Simulation summary

binary-encounter-Bethe (BEB) theory on G0W0 levels//ωB97X-D3(BJ) gives gaseous Ga(OH)3 (name: trihydroxogallium) (remark: not checked against measurements) an electron energy at the ionization cross section maximum of 96 eV.
binary-encounter-Bethe (BEB) theory on G0W0 levels//ωB97X-D3(BJ) predicts that gaseous AlO2 (name: aluminium dioxide) (remark: not checked against measurements) has an electron energy at the ionization cross section maximum of 80 eV.
binary-encounter-Bethe (BEB) theory on G0W0 levels//ωB97X-D3(BJ) gives gaseous ZnCl(NEtMe) (name: chloro(ethylmethylamido)zinc) (remark: not checked against measurements) an electron energy at the ionization cross section maximum of 78 eV.
binary-encounter-Bethe (BEB) theory on G0W0 levels//ωB97X-D3(BJ) gives gaseous SiEt(NMe2) (name: (dimethylamido)(ethyl)silicon) (remark: not checked against measurements) an electron energy at the ionization cross section maximum of 68 eV.
binary-encounter-Bethe (BEB) theory on G0W0 levels//ωB97X-D3(BJ) predicts that gaseous SnH3(NiPr2) (name: (diisopropylamido)trihydridotin) (remark: not checked against measurements) has an electron energy at the ionization cross section maximum of 70 eV.
binary-encounter-Bethe (BEB) theory on G0W0 levels//ωB97X-D3(BJ) predicts that gaseous S(NEtMe)2 (name: bis(ethylmethylamido)sulfur) (remark: not checked against measurements) has an electron energy at the ionization cross section maximum of 72 eV.
binary-encounter-Bethe (BEB) theory on G0W0 levels//ωB97X-D3(BJ) predicts that gaseous GaH2Cl (name: chlorodihydridogallium) (remark: not checked against measurements) has an electron energy at the ionization cross section maximum of 70 eV.
binary-encounter-Bethe (BEB) theory on G0W0 levels//ωB97X-D3(BJ) predicts that gaseous SiBr(OMe)2 (name: bromodimethoxosilicon) (remark: not checked against measurements) has an electron energy at the ionization cross section maximum of 74 eV.
binary-encounter-Bethe (BEB) theory on G0W0 levels//ωB97X-D3(BJ) predicts that gaseous SiF2(NHMe) (name: difluoro(methylamido)silicon) (remark: not checked against measurements) has an electron energy at the ionization cross section maximum of 88 eV.
binary-encounter-Bethe (BEB) theory on G0W0 levels//ωB97X-D3(BJ) predicts that gaseous As(SH)3 (name: tris(sulfanyl)arsine) (remark: not checked against measurements) has an electron energy at the ionization cross section maximum of 58 eV.
binary-encounter-Bethe (BEB) theory on G0W0 levels//ωB97X-D3(BJ) gives gaseous CHClI (name: chloroiodomethyl radical) (remark: not checked against measurements) an electron energy at the ionization cross section maximum of 62 eV.
binary-encounter-Bethe (BEB) theory on G0W0 levels//ωB97X-D3(BJ) gives gaseous EtCHO (name: propanal) (remark: not checked against measurements) an electron energy at the ionization cross section maximum of 81 eV.
binary-encounter-Bethe (BEB) theory on G0W0 levels//ωB97X-D3(BJ) predicts that gaseous Te(NEt2)(OH) (name: (diethylamido)(hydroxo)tellurium) (remark: not checked against measurements) has an electron energy at the ionization cross section maximum of 70 eV.
binary-encounter-Bethe (BEB) theory on G0W0 levels//ωB97X-D3(BJ) predicts that gaseous InH(OMe)2 (name: hydridodimethoxoindium) (remark: not checked against measurements) has an electron energy at the ionization cross section maximum of 82 eV.
binary-encounter-Bethe (BEB) theory on G0W0 levels//ωB97X-D3(BJ) predicts that gaseous InCl2(AsH3) (name: (arsine)dichloroindium) (remark: not checked against measurements) has an electron energy at the ionization cross section maximum of 65 eV.
binary-encounter-Bethe (BEB) theory on G0W0 levels//ωB97X-D3(BJ) gives gaseous BBr3(NHMe2) (name: tribromo(dimethylamine)boron) (remark: not checked against measurements) an electron energy at the ionization cross section maximum of 64 eV.
binary-encounter-Bethe (BEB) theory on G0W0 levels//ωB97X-D3(BJ) gives gaseous GaBr (name: gallium monobromide) (remark: not checked against measurements) an electron energy at the ionization cross section maximum of 59 eV.
binary-encounter-Bethe (BEB) theory on Hartree-Fock orbitals with an ωB97M-V threshold gives gaseous BMe2(dmae) (name: (2-dimethylaminoethoxy)dimethylborane) (remark: not checked against measurements) an electron energy at the ionization cross section maximum of 78 eV.
binary-encounter-Bethe (BEB) theory on G0W0 levels//ωB97X-D3(BJ) gives gaseous Ge(NHMe)(NEtMe) (name: (ethylmethylamido)(methylamido)germanium) (remark: not checked against measurements) an electron energy at the ionization cross section maximum of 70 eV.
binary-encounter-Bethe (BEB) theory on G0W0 levels//ωB97X-D3(BJ) gives gaseous SnBr2I (name: dibromoiodotin) (remark: not checked against measurements) an electron energy at the ionization cross section maximum of 55 eV.
binary-encounter-Bethe (BEB) theory on G0W0 levels//ωB97X-D3(BJ) predicts that gaseous SbMe (name: methylantimony) (remark: not checked against measurements) has an electron energy at the ionization cross section maximum of 54 eV.
binary-encounter-Bethe (BEB) theory on G0W0 levels//ωB97X-D3(BJ) gives gaseous SiCl3(SH) (name: trichloro(sulfanyl)silane) (remark: not checked against measurements) an electron energy at the ionization cross section maximum of 67 eV.
binary-encounter-Bethe (BEB) theory on G0W0 levels//ωB97X-D3(BJ) predicts that gaseous BiBr (name: bismuth monobromide) (remark: not checked against measurements) has an electron energy at the ionization cross section maximum of 51 eV.
binary-encounter-Bethe (BEB) theory on G0W0 levels//ωB97X-D3(BJ) gives gaseous MeNHNH2 (name: methylhydrazine) (remark: not checked against measurements) an electron energy at the ionization cross section maximum of 78 eV.
binary-encounter-Bethe (BEB) theory on G0W0 levels//ωB97X-D3(BJ) predicts that gaseous CaCl (name: calcium monochloride) (remark: not checked against measurements) has an electron energy at the ionization cross section maximum of 46 eV.
binary-encounter-Bethe (BEB) theory on G0W0 levels//ωB97X-D3(BJ) predicts that gaseous AlH2(SiMe3) (name: dihydrido(trimethylsilyl)aluminium) (remark: not checked against measurements) has an electron energy at the ionization cross section maximum of 63 eV.
binary-encounter-Bethe (BEB) theory on G0W0 levels//ωB97X-D3(BJ) predicts that gaseous SnCl4(OMe2) (name: tetrachloro(dimethyl ether)tin) (remark: not checked against measurements) has an electron energy at the ionization cross section maximum of 70 eV.
binary-encounter-Bethe (BEB) theory on G0W0 levels//ωB97X-D3(BJ) gives gaseous Mg(EtCp)F (name: (ethylcyclopentadienyl)fluoromagnesium) (remark: not checked against measurements) an electron energy at the ionization cross section maximum of 74 eV.
binary-encounter-Bethe (BEB) theory on G0W0 levels//ωB97X-D3(BJ) predicts that gaseous SnH3I (name: trihydridoiodotin) (remark: not checked against measurements) has an electron energy at the ionization cross section maximum of 53 eV.
binary-encounter-Bethe (BEB) theory on G0W0 levels//ωB97X-D3(BJ) gives gaseous SiH3(OCH2CF3) (name: (2,2,2-trifluoroethoxy)silane) (remark: not checked against measurements) an electron energy at the ionization cross section maximum of 94 eV.
binary-encounter-Bethe (BEB) theory on G0W0 levels//ωB97X-D3(BJ) gives gaseous Ga(NCO) (name: (isocyanato)gallium) (remark: not checked against measurements) an electron energy at the ionization cross section maximum of 84 eV.
binary-encounter-Bethe (BEB) theory on G0W0 levels//ωB97X-D3(BJ) gives gaseous C2H5Br (name: bromoethane) (remark: not checked against measurements) an electron energy at the ionization cross section maximum of 67 eV.